First-principles data

1. Lu2ON [R-3m]: r2SCAN net magnetic moment 0.0 μB per atom
2. Li2TmTl5 [P4/mmm]: r2SCAN (remark: 4f moments left out) net magnetic moment 0.0 μB per atom
3. Cd3IBr5 [Pmn21]: HSE06+D3 net magnetic moment 0.0 μB per atom
4. KLaF4 [P4/mmm]: r2SCAN net magnetic moment 0.0 μB per atom
5. Ni2AsPo2 [P63/mmc]: r²SCAN+rVV10 net magnetic moment 0.0 μB per atom
6. Li2BAsO4 [Cc]: r2SCAN net magnetic moment 0.0 μB per atom
7. LiMgIrSn [F-43m]: r2SCAN net magnetic moment 0.0 μB per atom
8. TlOCl [Pmmn]: r²SCAN+rVV10 net magnetic moment 0.0 μB per atom
9. Li3AgSe2 [Ibam]: HSE06 net magnetic moment 0.0 μB per atom
10. Cs2CaPbH6 [P4/mmm]: r2SCAN net magnetic moment 0.0 μB per atom
11. CrSi2 [I4/mmm]: r2SCAN net magnetic moment 0.0 μB per atom
12. AgNbMoO6 [P21]: r2SCAN net magnetic moment 0.0 μB per atom
13. Li2HfN2 [P-3m1]: PBEsol net magnetic moment 0.0 μB per atom
14. K3V(O2)4 [I-42m]: r²SCAN+rVV10 net magnetic moment 0.0 μB per atom
15. RbTaWO6 [P41]: r2SCAN net magnetic moment 0.0 μB per atom
16. Ru3B [P-6m2]: r2SCAN net magnetic moment 0.0 μB per atom